Calculated properties

We ran PET-OMat-S (machine-learned potential) on the (11-20) surface of InGa2AlSb4 (indium gallium aluminum antimonide) (space group R3m) (4.4-Å-thick slab) and found that its specific surface energy is 0.36 J/m^2. We ran revPBE+D3(BJ) on ordered AlAs0.25P0.75 (space group P-43m) and found that its H_V (empirical estimate) is 6.865 GPa, its polycrystalline P-wave velocity is 7.296 km s⁻¹, its S-wave velocity of the polycrystalline material is 4.033 km s⁻¹ and its Debye temperature from elastic wave velocities is 489.0 K.